NH2/NH3-terminated GaN(0001) (3:1 ratio, one ligand on every top Ga), etch step *Ga + *NH2 + HCl(g) → *Ga-Cl + NH3(g) (HCl turning NH2 into NH3), 1.05 nm² surface cell; r²SCAN+rVV10 (remark: not checked against measurements; a higher saddle may lie on the way; the polar slab has an unscreened field; the saddle covers only a later part of the step; the saddle covers only part of the step; the saddle may be that of another motion); transition-state energy relative to the adsorbed products: 1.09 eV
a free-standing (011) film of 8 cation layers cut from polar orthorhombic (Pca21) ZrO2, polar axis c, with 3 H2O taken up on each face and 1 × (H⁺ taken off on the positive face and H⁺ added on the negative face) per 38 Å² cell; r²SCAN+rVV10 (remark: not checked against measurements); E_surf (mean of both faces, relative to the crystal and free H2O at 0 K): -0.1 J/m²; E − E_ref (ref.: bulk monoclinic P21/c with isolated H2O at 0 K): 0.2 meV per cation
In-Ga-Zn oxide (amorphous, 1:1:4 metal atomic ratio), In atom (with a share of the trapped electrons; neighbours O at 2.12, 2.19 and 2.23 Å; nearest metal Zn at 2.57 Å; 3.89 Å from the defect) at an O vacancy holding one H (charge -1; as H on metal; the missing O was bonded to 1 In and 3 Zn; nearest metals Zn at 1.7 Å, Zn at 1.9 Å, Zn at 2.0 Å, In at 2.4 Å and Zn at 3.6 Å); r2SCAN meta-GGA (remark: a learned potential made the glass; it may ionize in a larger cell; metals trap two of the electrons, and in HSE06 such forms are almost never as stable as charge +1; includes a lasting rearrangement of the glass); s-electron gain inside the atomic sphere vs. the same atom with no defect: 0.17
β-Ga2O3(010) hydroxylated to 5.8 terminal OH and 5.8 bridging OH per nm², etch step *Ga + *OH + HI(g) → *Ga-I + H2O(g) (HI turning OH into H2O), 1.37 nm² surface cell; r²SCAN+rVV10 (remark: not checked against measurements; a better way to the gas may need less); E_des of the gaseous product: 1.41 eV
initially bare 4H-SiC(11-20), after adsorbing 0.9 HF per nm², reaction HF(g) → HF(surface, split or whole), 1.07 nm² cell; rev-vdW-DF2//r²SCAN+rVV10 (remark: r2SCAN+rVV10 missed its lab check on metals); mean ΔE_rxn from zero up to this coverage: -3.68 eV
amorphous In-Zn oxide (In:Zn = 1:1), O atom (bonded to 1 In and 3 Zn at 1.97 to 2.23 Å), defect-free, quenched sample 5; HSE06 on r²SCAN geometries (remark: such values missed their lab check; a learned potential made the glass); ¹⁷O C_Q: -1.87 MHz
wurtzite GaN with Ca on 8.33% of the cation sites and Zr on 8.33% of the cation sites, (0001) film at +2% biaxial strain, one quasi-random Ga40Ca4Zr4N48 cell, uniform polarization reversal through the layered hexagonal structure; DFT-LDA (remark: not checked against measurements); transition-state energy for polarization switching, relative to the initial polar state: 332.0 meV per formula unit; reaction energy of polarization switching, E_final − E_initial, without dopant rearrangement: 10.2 meV per formula unit; spontaneous polarization Ps (half the switched charge along c): 116.0 μC cm⁻²
reactant complex of the gas-phase ligand exchange NiCp(NO) + Al(CH3)3 → Ni(CH3)(NO) + Al(CH3)2Cp, in the singlet electronic state; ωB97M-V//ωB97X-D3(BJ) (remark: not checked against measurements; spin-contaminated); ΔH(298 K) relative to separated reactants: -22.1 kJ/mol
Zn-doped InAlP2 (P-4m2, 6.25% of Al sites substituted, 6.8×10²⁰ cm⁻³), neutral dopants arranged periodically in an ordered alloy, fixed undoped r2SCAN cell, without spin-orbit interaction; TASK on r²SCAN geometries (remark: not checked against measurements); E_VBM − EF: 0.196 eV; conduction band edge energy measured from the Fermi level: 2.751 eV
wurtzite AlN, Al-site Ti, defect conc. 1E20/cm3, q = -1, 2 unpaired e⁻, directional avg., excl. free-carrier scattering; HSE06 (partly with r²SCAN force constants) + T-matrix and Boltzmann transport (remark: the same calculation in r2SCAN missed its lab check on dopants that give free carriers; the defect's scattering is probably a little low; leaves out scattering by the defect's spin or reorientation); loss of lattice thermal conductivity (LTC) at 300 K: 55 %; increase in thermal resistivity at 300 K: 3.6 m K/kW
In-Ga-Zn oxide (amorphous, 3:2:1 metal atomic ratio), O atom (bonded to 1 In, 1 Ga and 2 Zn at 1.83 to 2.21 Å), pristine, quenched model 8; HSE06 on r²SCAN geometries (remark: such values missed their lab check; a learned potential made the glass); ¹⁷O C_Q: -4.22 MHz
interstitial Ga near the interface of amorphous Al2O3 on amorphous InGaZn4O7, 0.2 Å into the amorphous Al2O3 from interface 1, bonded to 4 O at charge +3, bonded to 3 O + 2 Zn at charge +1; HISS (remark: one site in one model; includes a wider rearrangement of the stack; the defect moves or rebonds away from this site; not converged with the cell's size; its depth differs with its charge; the same calculation in HSE06 missed its lab check); trap energy ET − EV for the +3/+1 transition, with respect to the a-InGaZn4O7 valence band: 3.00 eV
Al [Fm-3m], kink in the B step (close-packed, with a triangular microfacet) on the (111) surface, unreconstructed, from the vicinal (9 11 5) surface with kinks 7.1 Å apart and terraces 8.2 Å wide; r²SCAN+rVV10 on rescaled PBEsol geometries (remark: this method missed its lab check; not converged with the slab's thickness or the k-mesh); energy cost of forming a single kink: 107 meV; average distance between independent, thermally generated kinks as estimated at 25 °C: 9.6 nm; average distance between independent, thermally generated kinks as estimated at 200 °C: 2.3 nm; average distance between independent, thermally generated kinks as estimated at 400 °C: 1.2 nm
(101) surface of α-cristobalite SiO2 with 4.9 Q³ silanols per nm², reaction O-Si(NCO)3* + H2O → O-Si(NCO)2(OH)* + HNCO (co-reactant's ligand exchange; following O-H* + Si(NCO)4 → O-Si(NCO)3* + HNCO; the grafted Si is bonded to one O of the surface), 1.63 nm² supercell; r²SCAN+rVV10; highest occupied level of the slab relative to the vacuum level after the reaction and removal of any gaseous product: -7.93 eV; lowest unoccupied orbital energy of the slab on the vacuum scale after the step, once any gaseous product has left: -1.53 eV; Δμz per cell (z outward, surface after the step minus surface before, any gaseous product removed): 0.05 e Å
cubic CoAl [Pm-3m], compressed along the [111] axis, cell otherwise free to relax; r2SCAN meta-GGA; lowest normal-mode frequency of a small supercell at 12% compression strain (center-of-mass translations omitted, negative for an unstable mode): 4.99 THz
rutile GeO2, Ge-site Y, charge +1, spin 1, about C2v symmetry, nucleus: O with 3 Ge at 1.88 to 1.92 Å, 2.59 Å from the atom with the most spin, mean of 4 alike; DD-PBE0 on HSE06 geometries; isotropic hyperfine parameter a for ¹⁷O: -3.48 MHz; anisotropic ¹⁷O hyperfine coupling constant b (A∥ = a + 2b): -3.71 MHz; CQ(¹⁷O): 7.71 MHz; Voronoi atomic spin population ρ: 0.039 electrons
subsurface P migration toward the Si-terminated (112) surface of tetragonal-phase MoSi2, 1.2 at./nm² of P, subsurface-to-surface migration between the most stable sites, starting depth up to 2.15 Å; rev-vdW-DF2 (remark: not checked against measurements; a host atom moved far off its site; metastable, as a structure with a displaced host atom lies over 1 eV lower; the saddle leads to a state with a displaced host atom); overall electronic energy barrier (w/o ZPVE): 0.08 eV; ZPE correction to Ea: -0.03 eV
complex of Cl with a Ge dangling bond (three Ge neighbors) in the vicinity of the Ge(001)/HfO2 interface, distance from interface 1 0.4 Å, within Ge, upper (001) face adjoining HfO2; HSE06 hybrid DFT (remark: one site in one model; shallow levels aren't counted; a lower structure may be missing); stable charge q for EV ≤ EF ≤ EC of Ge: 0.00 e
bare Mo(110), F atom (in C4F4; bonded to C; one of 2 alike) of reacted hexafluorobutadiene (split into C4F4 (on Mo) and 2 × F (on Mo)), coverage 0.89 per nm²; r²SCAN ΔSCF on r²SCAN+rVV10 geometries (remark: not checked against measurements; other products may be lower); core-level F 1s binding-energy shift (relative to F bonded to C in gaseous C4F6, a weighted mean over 6 such atoms, after adding the adsorbate-free surface's work function): -3.56 eV; initial-state part of the F 1s shift (relative to F bonded to C in gaseous C4F6, a weighted mean over 6 such atoms, after adding the adsorbate-free surface's work function): -0.97 eV; final-state (screening) part of the F 1s shift (relative to F bonded to C in gaseous C4F6, a weighted mean over 6 such atoms, after adding the adsorbate-free surface's work function): -2.59 eV
an O vacancy with added Cl near the interface of amorphous HfO2 on amorphous SiO2, 0.3 Å into the amorphous HfO2 from interface 1; r2SCAN meta-GGA (remark: one site in one model; a lower structure may be missing; not checked against measurements); binding energy of Cl relative to a free Cl atom (positive if bound), Fermi level at the VBM of amorphous HfO2: 1.34 eV; energy released on binding a free Cl atom, with the Fermi level at mid-gap of amorphous HfO2: 3.56 eV
initially bare Ag(111), after adsorbing 1.2 S per nm², reaction 1/2 S2(g) → S(surface), 0.86 nm² cell; rev-vdW-DF2//r²SCAN+rVV10 (remark: r2SCAN+rVV10 missed its lab check); mean ΔE_rxn from zero up to this coverage: -1.25 eV
gas-phase oxygen atom transfer reaction Pt(CH2CHCH2)2 + N2O → PtO(CH2CHCH2)2 + N2; ωB97M-V//ωB97X-D3(BJ); κ_Eck at 100 °C for the highest-lying TS: 1.3; κ_Eck at 200 °C for the highest-lying TS: 1.2; κ_Eck at 300 °C for the highest-lying TS: 1.1; κ_Eck at 400 °C for the highest-lying TS: 1.1
bare (100)-oriented copper surface, surface Cu atom (bonded to 8 Cu, and to N of the adsorbate; 0.3 Å above the adsorbate-free surface's top heavy atom) beside intact adsorbed SiMe3(NMe2), coverage 0.99 × 10¹⁴ cm⁻²; r²SCAN+rVV10; shortest Cu–Cu bond: 2.54 angstrom; longest Cu–Cu bond: 2.65 angstrom; d(Cu–N_ads): 2.27 angstrom
rutile SnO2, pair made of O-site N and a H interstitial defect, Cs-symmetric defect, net charge 0; HSE06 at r²SCAN's lattice; length of the defect's H-N bond: 1.022 angstrom; d(H···O) from the defect H to the closest acceptor it faces: 2.161 angstrom